Computed values

chalcopyrite CdSnP2 in I-42d, interstitial P, in the growth that favours it most | r2SCAN+rVV10 with HSE06 band edges | defect formation energy with E_F halfway between the VBM and CBM: 2.34 eV
FO17Pr5Se3Si2 in No. 2, Mg_Pr, Wyckoff 2i, x = 0.31, y = 0.92, z = 0.14, growth conditions giving the defect its lowest formation energy | r2SCAN with HSE06 band edges | defect formation energy with E_F halfway between the VBM and CBM: 0.84 eV
Rh2O3(II)-type gallium oxide, Li_i, defect formation energy minimized over growth conditions | r2SCAN with HSE06 band edges | defect formation energy with E_F halfway between the VBM and CBM: 3.13 eV
barylite-1O (BaBe2O7Si2), V_Ba, defect formation energy minimized over growth conditions | r2SCAN with HSE06 band edges | defect formation energy with E_F halfway between the VBM and CBM: 0.35 eV
AlInN2 in No. 122, N_i, in equilibrium with the host's decomposition products | r2SCAN with HSE06 band edges (remark: further charges may be stable) | defect formation energy with E_F halfway between the VBM and CBM: 3.48 eV
O6ScY3 in No. 148, F_O, at (0.03, 0.21, 0.4), Wyckoff 18f, defect E_form minimized over allowed chemical potentials | r2SCAN with HSE06 band edges | defect formation energy with E_F halfway between the VBM and CBM: -1.24 eV
BaAu2SnS4 in C2221, Cr on Sn's site, in the growth that favours it most | r2SCAN+rVV10 with HSE06 band edges (remark: further charges may be stable) | defect formation energy with E_F halfway between the VBM and CBM: 1.28 eV
rhombohedral antimony triiodide, Sb_i, in equilibrium with the host's decomposition products | r2SCAN+rVV10 with HSE06 band edges (remark: further charges may be stable) | defect formation energy with E_F halfway between the VBM and CBM: 1.42 eV